Computed values

PET-OMAD-S (machine-learned potential) gives TiMo2 in Fmmm (remark: without LO-TO splitting) a highest phonon wavenumber at q = 0 (without LO–TO splitting) of 228 cm⁻¹.
DFT-PBEsol predicts that AlCu₄ZnZr₂ in P3̄m1 (remark: without LO-TO splitting) has a highest phonon wavenumber at q = 0 (without LO–TO splitting) of 323 cm⁻¹.
MACE-MPA-0 (machine-learned potential) predicts that AgCa₃In₂ in P4/mmm (remark: without LO-TO splitting) has a highest phonon wavenumber at q = 0 (without LO–TO splitting) of 154 cm⁻¹.
DFT-PBEsol predicts that LiSr2LaSe4 in P2/m (remark: without LO-TO splitting) has a highest phonon wavenumber at q = 0 (without LO–TO splitting) of 205 cm⁻¹.
DFT-PBEsol predicts that AsCaLi in P4/nmm (remark: without LO-TO splitting) has a highest phonon wavenumber at q = 0 (without LO–TO splitting) of 357 cm⁻¹.
PET-OMAD-S (machine-learned potential) gives Sr2CaS3 in P-3m1 (remark: without LO-TO splitting) a highest phonon wavenumber at q = 0 (without LO–TO splitting) of 288 cm⁻¹.
r2SCAN+rVV10 gives GeSbSe₃ in R3m (on the lattice of GeSbTe3) (remark: without LO-TO splitting) a highest phonon wavenumber at q = 0 (without LO–TO splitting) of 198 cm⁻¹.
DFT-PBEsol gives Ca6AgAuAl4 in I4/mmm (on the lattice of Ca6AgAuIn4) (remark: without LO-TO splitting) a highest phonon wavenumber at q = 0 (without LO–TO splitting) of 212 cm⁻¹.
WC predicts that InPSr in P3m1 (remark: without LO-TO splitting) has a highest phonon wavenumber at q = 0 (without LO–TO splitting) of 243 cm⁻¹.
BLYP+SOC gives Fr2PbCl4 in I4/mmm (remark: without LO-TO splitting) a highest phonon wavenumber at q = 0 (without LO–TO splitting) of 170 cm⁻¹.
rVV10 gives MnO₃Si in Pmma (on the lattice of CuSiO3) (remark: without LO-TO splitting) a highest phonon wavenumber at q = 0 (without LO–TO splitting) of 1016 cm⁻¹.
MACE-MPA-0 (machine-learned potential) predicts that PtFe2 in Fm-3m (remark: without LO-TO splitting) has a highest phonon wavenumber at q = 0 (without LO–TO splitting) of 198 cm⁻¹.
r2SCAN+D3(BJ) gives NbPtS₈Sn₂ in P2/m (remark: without LO-TO splitting) a highest phonon wavenumber at q = 0 (without LO–TO splitting) of 338 cm⁻¹.
DFT (LDA) gives CuNi in Pm3̄m (on the lattice of PdCu) (remark: without LO-TO splitting) a highest phonon wavenumber at q = 0 (without LO–TO splitting) of 189 cm⁻¹.
r2SCAN+D3(BJ) predicts that H₂HfS in R3̄m (remark: without LO-TO splitting) has a highest phonon wavenumber at q = 0 (without LO–TO splitting) of 1417 cm⁻¹.
DFT-r2SCAN gives FrGaO2 in I-42d (-1.2% biaxial strain in the (001) plane) (remark: without LO-TO splitting) a highest phonon wavenumber at q = 0 (without LO–TO splitting) of 833 cm⁻¹.